First-principles data

Cu2FePd8 (C2/m, No. 12); DFT-r2SCAN; density of states within about 0.4 eV of the Fermi level: 0.806 states/eV per atom; spin polarisation near the Fermi level: -29.39 %; largest spin moment on one atom: 3.627 μB
YAu2Al3 (P6/mmm), neutral Au interstitial, 54-atom cell; vdW-DF2 (remark: doubtful); density of states within about 0.4 eV of the Fermi level: 0.289 states/eV per atom
GaNi6Ti (P4/mmm, No. 123); OFR2; density of states within about 0.4 eV of the Fermi level: 0.794 states/eV per atom
D0c AlPt3, tungsten on the platinum site (site 1 of 2), with 4.17% tungsten; DFT-PBEsol; density of states within about 0.4 eV of the Fermi level: 0.537 states/eV per atom
Nb3Ru5Ta2 (P2/m, No. 10); r2SCAN+SOC; density of states within about 0.4 eV of the Fermi level: 0.559 states/eV per atom
Se6TiV2, neutral vacant selenium site (next to 2 Ti and 1 V) in a sheet, supercell size: 27 atoms; DFT-PBEsol; density of states within about 0.4 eV of the Fermi level: 0.614 states/eV per atom; spin polarisation near the Fermi level: 3.66 %; net spin moment of the cell: 4.136 μB; largest spin moment on one atom: 0.722 μB
Al10Mn3 (P6_3/mmc, No. 194), rhenium on the manganese site, 1 out of 6; r2SCAN+rVV10; density of states within about 0.4 eV of the Fermi level: 0.386 states/eV per atom; spin polarisation near the Fermi level: -11.17 %; net spin moment of the cell: 9.485 μB; largest spin moment on one atom: 2.236 μB
Fe2TlS2 (I4/mmm); MS0; density of states within about 0.4 eV of the Fermi level: 0.460 states/eV per atom